First-principles data

SiO2 on polar 4H-SiC surfaces, C atom (bonded to 3 Si at 1.79 to 1.80 Å; 2.4 Å from the defect's centre; 1.0 Å into the 4H-SiC from the interface at the Si face (0001) of 4H-SiC) at a Si vacancy with added 2 H (charge -1; spin moment 1 μB; 3.4 Å into the 4H-SiC from the interface at the Si face (0001) of 4H-SiC) in a stack
functional: PBEsol ΔSCF on HSE06 geometries
remark: atoms' shifts narrowly missed their lab check; one small model of the interface
initial-state C 1s CLS vs. the mean line of the defect-free 4H-SiC interior: -1.54 eV
C 1s final-state shift with respect to the mean line in the interior of pristine 4H-SiC: -0.20 eV

pristine In0.5Ga0.5As(110), C atom (bonded to O, and to Ga of the surface) of intact adsorbed CO, adsorption density 0.69 nm⁻²
functional: r²SCAN ΔSCF on r²SCAN+rVV10 geometries
remark: not checked against measurements; the alloy is an ordered stand-in
C 1s CLS in the initial-state approximation, relative to C bonded to O in isolated CO molecules: 1.45 eV

corundum (aluminium oxide), O-site C neighboring Al-site Zr, charge -1, atom: C with 3 Al at 1.86 to 1.95 Å and 1 Zr at 1.96 Å, part of the defect
functional: r²SCAN ΔSCF
remark: such values missed their lab check
initial-state term of ΔE_B(C 1s) (reference: C on the Al site, defect charge +1): -12.02 eV

AlN(10-10) with one OH adsorbed at each top-layer Al site and one H at each top-layer N site, C atom (in C3H9Si; bonded to 3 H and Si; one of 3 alike) of the adsorbed product of the step O-H* + SiMe3(NMe2) → O-SiMe3* + HNMe2, adsorption density 1.08 nm⁻²
functional: r²SCAN ΔSCF on r²SCAN+rVV10 geometries
remark: not checked against measurements; the surface is metastable, as it has a lower form; the product may have lower forms
initial-state contribution to the C 1s core-level shift relative to C bonded to 3 H and Si in gas-phase SiMe3(NMe2): 0.04 eV